| Compound | Case | Functional | Remark | Result |
|---|---|---|---|---|
| Pca2_1 ZrO<sub>2</sub> (111) slab in vacuum (6 cation layers) | polar axis c, with 1 × (OH⁻ added on the positive face and H⁺ added on the negative face), doped with 2 N for O and 1 O vacancy per 46 Å² cell, dopants in the outermost cation layer at the polarization's positive face | LDA on r2SCAN+rVV10 geometries | the same calculation in r2SCAN+rVV10 missed its lab check; includes a lasting rearrangement of the host; the doped film is only metastable with the dopants in the middle | ΔE<sub>seg</sub> referenced to the centre of the slab (negative favours segregation) -0.822 eV per N |
| m-HfO<sub>2</sub> | complex of a Nb substitutional on Hf and the H interstitial, charge -1, spin 1/2, about C1 symmetry, nucleus: Hf with 7 O at 2.07 to 2.26 Å, 3.5 Å from the atom with the most spin | HSE06 hybrid DFT | - | ∫(ρ↑ − ρ↓) dV over the atom's Voronoi cell 0.003 electrons; d-orbital spin population in the atom's PAW sphere 0.003 electrons |
| reactant adduct in the vapor-phase ligand-exchange step Nb(CH<sub>3</sub>)Cl<sub>4</sub> + Al(CH<sub>3</sub>)<sub>3</sub> → Nb(CH<sub>3</sub>)<sub>2</sub>Cl<sub>3</sub> + Al(CH<sub>3</sub>)<sub>2</sub>Cl | in the singlet electronic state | ωB97M-V//ωB97X-D3(BJ) | not checked against measurements | H(298 K) − ΣH(free reactants, 298 K) -29.4 kJ mol⁻¹ |
| fully OH-capped Si(111) (1:1 ratio of OH to top-layer Si) | etch step (*Si)3Si(OH) + HF(g) + H2O(g) → (*Si)2SiF(OH) + *SiH + H2O(g) (HF breaking the Si-Si back bond, with H2O as the proton's relay), periodic slab with a lateral area of 1.15 nm² | HSE06-D3(BJ)//r2SCAN+rVV10 | not checked against measurements | E<sub>coads</sub> (both molecules before reaction, negative when bound) -1.64 eV; ΣE(isolated products) − ΣE(isolated reactants) -0.60 eV; final-state energy relative to the separated reactants (products still adsorbed) -1.12 eV; E<sub>des</sub> of the gaseous product 0.51 eV |
| Ir(acac)(CO)2 adsorbed on Ir(211) precovered with 7.7 CO per nm² | 1.82 nm² cell, acac: acetylacetonate | optB88-vdW//rev-vdW-DF2 | the same calculation in rev-vdW-DF2 missed its lab check on clean surfaces; an adsorbed state may be short-lived; it may split as it lands | adsorption energy (negative values indicate binding) -1.95 eV; shift in adsorption energy vs. the clean surface (positive if weaker) 2.30 eV |
| cleavage of the Ge–Si bond by aqueous HF<sub>2</sub>⁻ in the GeH<sub>2</sub>F-SiH<sub>3</sub> cluster model of SiGe | 3 additional explicit water molecules, 1 M etchant, associative mechanism | ωB97M-V/C-PCM//B3LYP-D4 | this method missed its lab check; in ωB97M-V/SMD it lies below a neighboring minimum, so is no barrier from that side | Gibbs free energy of the third transition state (Ge–F bond formation with 2 H transfers) relative to the separated reactants at 25 °C 147.1 kJ mol⁻¹ |
| HBr/C54-TiSi<sub>2</sub>(131) (Si/Ti-terminated, axis convention a < b < c) | - | r2SCAN+rVV10//rev-vdW-DF2 | the same calculation in rev-vdW-DF2 missed its lab check on binding energies; some starts fell apart, so it may be short-lived | Gibbs adsorption energy within the harmonic approximation at 200 °C and 10 Pa 0.30 eV; Gibbs adsorption energy within the harmonic approximation at 300 °C and 10 Pa 0.51 eV; Gibbs adsorption energy within the harmonic approximation at 400 °C and 10 Pa 0.71 eV |
| gaseous SbHCl2 | name: dichlorohydridoantimony | binary-encounter-Bethe (BEB) theory on G0W0 levels//ωB97X-D3(BJ) | this method missed its lab check | maximum of the total ionization cross section σ<sub>ion</sub>(E) for electron collisions 11.9 Å² |